Simulation summary

formula  space group  system  theory  remark  result  measured
CaBaHf2O6  Amm2  on the lattice of CaPbHf2O6  PBEsol  -  computed band gap E_g 3.7 eV  -
Al3Ga2P3As2  R3m  -  PBEsol  -  unit-cell parameter a 3.920 angstrom; lattice constant c 48.03 angstrom; calculated density 3.610 g/cm³; average nearest-neighbor distance ⟨d_NN⟩ 2.384 angstrom  -
FeTaF6  P42/mcm  -  PBE+U  -  largest on-site spin moment 3.750 μ_B  -
cubic cesium hexafluoroaluminate  -  +2% uniaxial strain along [111], other dimensions held  MACE-MPA-0 (machine-learned potential)  -  strain energy 1.031 meV/atom; uniaxial tensile stress (negative in compression) 0.757 GPa  -
C (carbon)  Fd-3m  -1% biaxial strain in the (111) plane  PBEsol  -  strain energy 4.739 meV/atom; mean in-plane normal stress in the tension-positive convention -13.35 GPa  -
Sn2SO  -  two-dimensional (2D) nanosheet  PBEsol  doubtful  electron affinity (EA) 3.7 eV  -
NaAgIn2S4  C2/m  at 3 GPa  HSE06@PBE  -  computed minimum direct band gap 2.187 eV  -
10H-zinc sulfide  P63mc  +4.5% uniaxial strain along [0001]  revPBE+D3(BJ)  -  computed band gap E_g 1.9 eV  unstrained ZnS (phase not stated): band gap = 3.66 eV (direct, bulk)
NaC (sodium carbide)  I41/acd  +2.25% biaxial strain in the (001) plane  PBEsol  -  computed minimum direct band gap 3.574 eV  -
ordered Sc0.75Al0.25N  Cmmm  +2% uniaxial strain along [001]  PBEsol  without LO-TO splitting  highest Γ-point phonon frequency 684 cm⁻¹  -
cotunnite-type barium iodide  -  +4.5% biaxial strain in the (001) plane, other dimensions held  MACE-MPA-0 (machine-learned potential)  -  lowest zone-centre optic mode frequency (negative when imaginary) 15.89 cm⁻¹  -
Ru5Ga3  Cmmm  -  MACE-MPA-0 (machine-learned potential)  -  Hill-averaged shear modulus G_H 77.45 GPa; Young's modulus E in the Hill approximation 209.9 GPa; Hill-averaged Poisson ratio 0.355; v_L (polycrystal) 5.725 km/s; aggregate shear-wave velocity V_S 2.714 km/s; Debye characteristic temperature from elastic data 376.3 K  -
ordered In0.25Ga0.5Sc0.25N  P3m1  +1% uniaxial strain along [0001], other dimensions held  PBEsol  without LO-TO splitting  highest Γ-point phonon frequency 669 cm⁻¹  -
SnSi2O6  C222  on the lattice of GeSi2O6  PBE0@PBE  -  computed band gap E_g 6.0 eV  -
CoNi3Si4  R3  +3% biaxial strain in the (0001) plane  PBE  -  density of states N(E) averaged over approximately E_F ± 0.2 eV 0.342 states/eV per atom; strain energy 17.51 meV/atom; mean in-plane normal stress in the tension-positive convention 7.788 GPa  -
Cd3ZnSe4  P3m1  -  SCAN  -  conduction-band effective mass 0.10 m0  -
La2Au2GeIn  P3m1  +2% uniaxial strain along [1-100]  PBE  -  average volume per atom 26 A^3/atom  -
ScIn3O6  R32  R32 order with 38% unlike pairs  PBEsol  doubtful: it includes the strain energy of another functional's geometry  energy relative to the R3 ordering -0.157 meV/atom  -
CaCO3 (calcium carbonate)  Pnma  -  r2SCAN+D3(BJ)  doubtful  harmonic mean of the directional hole effective masses 2.778 m0  -
Zn3CoBr8  -  two-dimensional (2D) nanosheet  LDA  -  workfunction 6.1 eV  -
InGaAlN3  Cc  +2.4% biaxial strain in the (100) plane  PBEsol  -  unit-cell parameter a 9.673 angstrom; cell parameter along the b axis 5.793 angstrom; lattice constant c 5.399 angstrom; calculated density 5.566 g/cm³; average nearest-neighbor distance ⟨d_NN⟩ 1.959 angstrom; shortest center-to-vertex distance in the N coordination polyhedron 1.899 angstrom  -
ordered ZnS0.6Se0.2Te0.2  C2221  -  PBEsol  -  computed band gap E_g 1.3 eV  -
FeNiB2  I-4m2  -  PBE  -  density of states N(E) averaged over approximately E_F ± 0.2 eV 0.595 states/eV per atom; spin polarization ratio near the Fermi energy -36.63 %; largest on-site spin moment 1.155 μ_B  -
ordered PtS0.25Se0.75Te  P3m1  +2% uniaxial strain along [0001]  LDA  -  density of states N(E) averaged over approximately E_F ± 0.4 eV 0.357 states/eV per atom  -
trigonal GST  -  -  PBE0@PBE  doubtful: the k-points may have missed a band edge, or a crossing of bands  computed minimum direct band gap 1.027 eV  optical gap = 0.5 eV (hexagonal)
ordered Mg0.2Cd0.2Zn0.6O  R3m  -  MACE-MPA-0+D3(BJ) (machine-learned potential)  without LO-TO splitting  highest Γ-point phonon frequency 566 cm⁻¹  -
Sr2TiSnO6  Fm-3m  on the lattice of Ba2TiSnO6  PBE  without LO-TO splitting  highest Γ-point phonon frequency 723 cm⁻¹  -
NbTeF2  P4/mmm  +1.2% biaxial strain in the (001) plane  PBEsol  -  lowest zone-centre optic mode frequency (negative when imaginary) 69.79 cm⁻¹  -
TlBiTe2 (thallium bismuth telluride)  R-3m  -  PBE  -  lowest zone-centre optic mode frequency (negative when imaginary) 39.56 cm⁻¹  -
AgAlTe2  R-3m  -  SevenNet-l3i5 (machine-learned potential)  without LO-TO splitting  highest Γ-point phonon frequency 230 cm⁻¹  -
AlBN2  P-6m2  at 1 GPa  PBE+D3  -  computed band gap E_g 2.2 eV  -
TiNbRu2  Fm-3m  -  PBE  -  average volume per atom 15 A^3/atom  -